Computed values

[DFT-HSE06] SrGa2O4 [C2]: computed energy gap = 4.66 eV [observed: SrGa2O4 (phase not stated): optical gap 4.7 eV (optical absorption)]
[r2SCAN+rVV10] AgIn [Cmcm]: intraband plasma frequency for a-axis polarisation = 7.98 eV, plasma frequency ωp along b = 6.85 eV, ħω_p,c = 7.94 eV, ħω_p (largest principal component) = 7.98 eV
[r2SCAN+D4] Ge2SiAs [R-3]: formation energy per atom = 0.00 eV per atom
[r2SCAN+U] Cu2TiTa3O11 [Cc]: modulus of elasticity in shear = 68 GPa, elastic modulus (E) = 181 GPa
[DFT-r2SCAN] Hf3Ru3SiAs2 [P-62m]: magnetization M = 0.00 Bohr magnetons per atom
[DFT-r2SCAN] VCoSi [Pnma]: modulus of elasticity in shear = 122 GPa, elastic modulus (E) = 302 GPa
[DFT-r2SCAN] Na4Tl4Al6Si6O24BrF [P23]: modulus of elasticity in shear = 26 GPa, elastic modulus (E) = 69 GPa
[the Boltzmann equation for a metal (on r2SCAN's electron-phonon coupling, with PBEsol's spin-orbit correction)] LaInBiSb [C2/m], spin-orbit: if heavy: phonon-limited electrical resistivity at 300 K (r2SCAN, including any spin-orbit correction) = 55.01 μΩ-cm, electron-phonon resistivity at 300 K along the direction of highest conductivity = 35.73 μΩ-cm, maximum-to-minimum directional resistivity ratio = 21.38, r2SCAN electron mean free path at 300 K, including any spin-orbit correction = 7.0 nm, electron transport relaxation time τtr at 300 K (Drude model, r2SCAN, incl. any SOC correction) = 9.2 fs, 300 K resistivity of 8-nm-wide square nanowires from r2SCAN, corrected for spin-orbit interaction where applicable = 71.5 μΩ-cm
[HSEsol] Ba3SrSc2Ta2O12 [Pn-3m]: computed energy gap = 4.69 eV
[r2SCANh] LiReO4 [I41/a]: computed energy gap = 4.94 eV
[DFT-HSE06] In3AlGeSiAs4 [Pmn2_1]: computed smallest direct gap = 1.08 eV
[Boltzmann equation in r2SCAN] Al2(CN2)3 [R-3c]: off-diagonal fraction κOD/κL at 300 K (BTE, r2SCAN) = 4.69 %, κL,max/κL,min at 300 K (r2SCAN, BTE) = 1.48, lattice thermal conductivity along the least conductive direction at 300 K (BTE, r2SCAN) = 12.83 W/mK, average phonon broadening relative to mode frequency at 300 K from the BTE with the r2SCAN functional = 1.11 %, κl,avg at T = 300 K (r²SCAN) = 14.9 W/mK
[r2SCAN+rVV10] Y5Ru2Bi [I4/mcm]: magnetization M = 0.00 Bohr magnetons per atom
[DFT-HSE06] BeAl2Ta2O9 [R-3c]: cell volume per atom = 9.6 A^3/atom
[DFT-HSE06] CaBi2Te4 [R-3m]: computed energy gap = 1.24 eV
[DFT-HSE06] LiPaTcBi [F-43m]: computed energy gap = 0.50 eV
[DFT-r2SCAN] TaVIr6 [Fm-3m]: formation energy per atom = -0.63 eV per atom
[DFT-r2SCAN] Sc3Hf4Ir4Pt3Sb7 [R3m]: compression modulus = 148 GPa
[r2SCAN, for the best-conducting or the mean polarisation] Rb3AgAu3 [Imm2]: lowest plasmon energy for the electric field along the most conductive direction or averaged over directions = 1.12 eV
[HSE06+D3] Ca3MgTeSeBr4 [R3m]: decomposition energy (negative if stable) = 27 meV per atom
[Boltzmann equation in r2SCAN] delafossite copper aluminum oxide [R-3m], temperature: 300: average phonon broadening relative to mode frequency at 300 K from the BTE with the r2SCAN functional = 1.74 %, off-diagonal fraction κOD/κL at 300 K (BTE, r2SCAN) = 0.24 %
[DFT-HSE06] CoRhSe3 [Pna2_1]: computed energy gap = 0.32 eV
[DFT-HSE06] La5Bi3Al8O24 [R3]: computed energy gap = 4.86 eV
[G0W0@r2SCAN] LiScS2 [P63mc]: computed lowest direct G₀W₀ quasiparticle gap including SOC = 4.45 eV, computed G₀W₀+SOC gap difference Eg(direct) − Eg(fundamental) = 0.81 eV